Simulation summary

r2SCAN run on orthorhombic hafnium molybdenum nitride (Hf3MoN4) in Pmm2, orthorhombic finished: D(E) averaged from about 0.2 eV below to about 0.2 eV above EF = 0.367 states/eV per atom
LDA run on Hf2Ge in I4/mcm, +3% shear strain between [001] and [110] finished: D(E) averaged from about 0.2 eV below to about 0.2 eV above EF = 0.404 states/eV per atom
r2SCAN run on tetragonal intermetallic AlZn in I4_1/amd, tetragonal finished: D(E) averaged from about 0.2 eV below to about 0.2 eV above EF = 0.288 states/eV per atom, average electron speed at the Fermi level = 15.85 10⁵ m/s, Drude plasma energy ħω_p averaged over directions = 11.65 eV, intraband plasma frequency ωp (E ∥ ab) = 11.87 eV, free-carrier plasma energy in the c direction = 11.19 eV, product of resistivity and electron mean free path, averaged over directions = 6.162 10⁻¹⁶ Ω m²
r2SCAN run on trigonal intermetallic In4Bi in P-3m1, trigonal, -0.8% axial strain in the [1-100] direction finished: D(E) averaged from about 0.2 eV below to about 0.2 eV above EF = 0.418 states/eV per atom, E_strained − E_unstrained = 0.062 meV atom⁻¹, uniaxial stress (tension positive) = -0.083 GPa
SOGGA run on La2PdCuGe2 in P-6m2 finished: D(E) averaged from about 0.2 eV below to about 0.2 eV above EF = 0.679 states/eV per atom
r2SCAN-L run on tetragonal calcium silver gallium germanide (CaAgGa2Ge) in I4mm, tetragonal finished: D(E) averaged from about 0.2 eV below to about 0.2 eV above EF = 0.211 states/eV per atom
HSE06 run on rhombohedral intermetallic Sr2PtAl in R3m, rhombohedral, -2% axial strain in the [11-20] direction finished: D(E) averaged from about 0.2 eV below to about 0.2 eV above EF = 0.657 states/eV per atom, average electron speed at the Fermi level = 5.284 10⁵ m/s, E_strained − E_unstrained = 1.445 meV atom⁻¹, uniaxial stress (tension positive) = -0.474 GPa
TASK run on rhombohedral magnesium cadmium copper oxide (MgCdCu2O4) in R3m, rhombohedral finished: D(E) averaged from about 0.2 eV below to about 0.2 eV above EF = 0.343 states/eV per atom, degree of spin polarisation around EF = -91.15 %, largest single-site spin moment (m_max) = 0.630 Bohr magnetons
LDA run on tetragonal molybdenum silicide (Mo2Si) in I4/mcm, tetragonal, under +1.8% shear between [100] and [001] finished: D(E) averaged from about 0.2 eV below to about 0.2 eV above EF = 0.790 states/eV per atom
PBEsol run on Zr3Li3Cu2 in P-62m finished: D(E) averaged from about 0.2 eV below to about 0.2 eV above EF = 0.865 states/eV per atom
WC run on orthorhombic intermetallic YRhIn2 in Cmcm, orthorhombic (remark: doubtful) finished: D(E) averaged from about 0.2 eV below to about 0.2 eV above EF = 0.541 states/eV per atom
PBEsol+SOC run on rhombohedral lead silicide (Pb2Si3) in R-3m, rhombohedral finished: D(E) averaged from about 0.2 eV below to about 0.2 eV above EF = 0.092 states/eV per atom